DFT results

crystal; space group; theory; formation energy [eV per atom]; expt.
Sb₂Se₂S; Pnma, orthorhombic; r2SCAN+rVV10; -0.29; -
BaBi₆O; P-3m1, trigonal; r²SCAN; -0.64; -
La₂S₃; Pnma, orthorhombic; r2SCAN+rVV10; -2.54; formation enthalpy = -1287 kJ/mol (orthorhombic)
CsNdCuTe3; P21/m; optB86b-vdW; -0.93; -
MgNi₃B₂; P6/mmm, hexagonal; r²SCAN; -0.31; -
CsZnInAs₂; P4₂/mmc, tetragonal; HSE06+D3; -0.46; -
ordered Mg₀.₅Zn₀.₅O; P-4m2, tetragonal; HSE; -2.11; -
LaOI; P4/nmm, tetragonal; r²SCAN; -3.08; -
Sn₂OIF; Ccc2, orthorhombic; r²SCAN; -1.39; -
Sc₂TiN₃; C2/m, monoclinic; r²SCAN; -2.08; -
NiP₃; Im-3, cubic; r²SCAN; -0.33; formation enthalpy = -157.8 kJ/mol (298 K, relative to white phosphorus)
(SF₃)(BF₄); Pnma, orthorhombic; r²SCAN; -2.35; (SF3)(BF4) (phase not stated): formation enthalpy = -2025 kJ/mol (298 K)
TlCl; Cmmm; r²SCAN; -1.17; TlCl (Pm-3m): formation enthalpy = -204.9 kJ/mol (298 K)
Mg₄Be₁₆Se₁₇S₃; P-4m2, tetragonal; r2SCAN+rVV10; -1.05; -
KTl₂AlF₆; Fm-3m, cubic; r2SCAN+rVV10; -3.00; -
PdPtP₄; P2₁/c, monoclinic; r²SCAN; -0.61; -